Calculated properties

formula & symmetry & system & method & remark & result \\
\hline
monoclinic Cr1 F32 Sr3 Y8 & Cm & - & r2SCAN0 & - & calculated bandgap 6.7 eV \\
ZrMo3N6 & P63/mcm & - & r²SCAN & - & V/N 12 A^3/atom \\
Zn4Sb2Te3 & P2221 & - & r2SCAN+rVV10 & - & formation energy from the elements -0.3 eV atom⁻¹ \\
orthorhombic ordered Ba$_{0.75}$Sr$_{2.25}$BiBr$_{3}$ & Pmmm & - & r²SCAN & - & G 16 GPa; Young's modulus 40 GPa \\
monoclinic Ga1 Li1 S8 Se2 Zn8 & P2$_{1}$ & - & r²SCAN & - & G 32 GPa; Young's modulus 83 GPa \\
tetragonal B1 Fe1(112) surface & I4$_{1}$/amd & slab: large & r²SCAN & - & adsorption energy E$_{ads}$ of O at the r2SCAN level -0.53 eV \\
orthorhombic I1 Mo1 Ta1 Te3 & Pmna & - & r2SCAN+rVV10 & - & vacuum level difference across the freestanding monolayer 0.00 eV \\
BeSnN2 & P3m1 & - & r2SCAN+rVV10 & - & crystallographic density D$_{x}$ 6.27 g/cm³; energy relative to competing phases 230 meV per atom; E$_{coh}$ 4.55 eV atom⁻¹ \\
Be3SeS2 & Pmc21 & - & HSE06 & - & magnetic moment 0.0 μB/atom \\
monoclinic Co1 Ga1 La1 & C2/m & - & r²SCAN & - & crystallographic density D$_{x}$ 7.41 g/cm³; energy relative to competing phases 57 meV per atom; E$_{coh}$ 4.24 eV atom⁻¹; density of states at the Fermi level 0.59 per eV per atom \\
monoclinic Ag12 As1 Cd11 Ga12 Gd1 Te35 & Cm & - & r2SCAN+rVV10 & the magnetic order is undecided & largest atom-resolved magnetic moment 7.02 μ_B; saturation magnetisation μ_0M_s 0.04 T; lowest energy among non-FM spin configurations, referenced to FM 0.0 meV per magnetic atom \\
orthorhombic Bi1 Ge3 Th4 & Pmmm & - & r2SCAN+rVV10 & - & formation energy from the elements -0.9 eV atom⁻¹ \\
orthorhombic Ni2 Si3 Zr3(101) surface & Pnma & no spin & r²SCAN & - & work function 3.4 eV \\
monoclinic Al2 Se7 Si2 & C2 & - & r²SCAN & - & crystallographic density D$_{x}$ 3.86 g/cm³; energy relative to competing phases 36 meV per atom; E$_{coh}$ 3.82 eV atom⁻¹ \\
BaCu2ThS4 & C2/m & elements: metals & r²SCAN & - & lowest energy change on exchanging the positions of two dissimilar atoms 3.01 eV \\
monoclinic Ca2 Hf3 O8 & C2/m & - & r²SCAN & - & magnetic moment 0.0 μB/atom \\